Simulation summary

Q: What does r2SCAN+rVV10 give for restructured amorphous InGaZnO4 bearing OH groups, of which 5.2 per nm² have been replaced with chlorine (surface unit cell of 1.16 nm²) (remark: a rebuilt layer, which a real surface needn't reach; one patch of a glass that a learned potential made)?
A: The mean QTAIM (Bader) atomic charge of added Cl bonded to 1 Ga is -0.59 e and the d_Cl-Ga (avg.), added Cl bound to 1 Ga is 2.126 Å.

Task: estimate the r2SCAN+rVV10 result for the rearranged, fluorinated (-111) surface of monoclinic ZrO2 with fluorine on it, after adsorbing 4.5 molecules of HF per square nanometer (surface unit cell of 1.33 nm²) (remark: a rebuilt layer, which a real surface needn't reach).
Answer: mean QTAIM (Bader) atomic charge of added F bonded to 1 Zr -0.66 e and d_F-Zr (avg.), added F bound to 1 Zr 1.890 Å

Task: estimate the r2SCAN+rVV10 result for wurtzite ZnO(10-10) (initially clean) at a coverage of 8.9 HBr/nm² (surface unit cell of 1.34 nm²) (remark: a rebuilt layer, which a real surface needn't reach).
Answer: mean QTAIM (Bader) atomic charge of added H bonded to 1 O 0.61 e and d_H-O (avg.), added H bound to 1 O 0.979 Å

Q: What does r2SCAN+rVV10 give for Cl-substituted AlN(0001) (9.0 NH2 replaced per nm², top Al initially 75% NH2-capped and 25% NH3-capped) (surface unit cell of 1.00 nm²) (remark: the polar slab has an unscreened field)?
A: The mean QTAIM (Bader) atomic charge of added Cl bonded to 1 Al is -0.82 e and the d_Cl-Al (avg.), added Cl bound to 1 Al is 2.134 Å.

Task: estimate the r2SCAN+rVV10 result for initially bare TiN(100), after replacing 5.6 N per nm² by 3 F each (surface unit cell of 0.71 nm²) (remark: a rebuilt layer, which a real surface needn't reach).
Answer: mean QTAIM (Bader) atomic charge of added F bonded to 3 Ti -0.79 e and d_F-Ti (avg.), added F bound to 3 Ti 2.147 Å

Q: What does r2SCAN+rVV10 give for α-cristobalite SiO2(101) (4.9 single silanols nm⁻²) following replacement of 0.6 OH nm⁻² by F (surface unit cell of 1.63 nm²)?
A: The mean QTAIM (Bader) atomic charge of added F bonded to 1 Si is -0.87 e and the d_F-Si (avg.), added F bound to 1 Si is 1.581 Å.

Q: What does r2SCAN+rVV10 give for aluminum (111) surface, bare before adsorption, with 10.9 × 10¹⁴ I atoms/cm² adsorbed (surface unit cell of 0.83 nm²) (remark: a rebuilt layer, which a real surface needn't reach)?
A: The mean QTAIM (Bader) atomic charge of added I bonded to 1 Al is -0.70 e and the d_I-Al (avg.), added I bound to 1 Al is 2.496 Å.

Q: What does r2SCAN+rVV10 give for copper (110) surface, bare before adsorption, with 1.4 × 10¹⁴ H atoms/cm² adsorbed (surface unit cell of 0.72 nm²)?
A: The mean QTAIM (Bader) atomic charge of added H bonded to 3 Cu is -0.30 e and the d_H-Cu (avg.), added H bound to 3 Cu is 1.735 Å.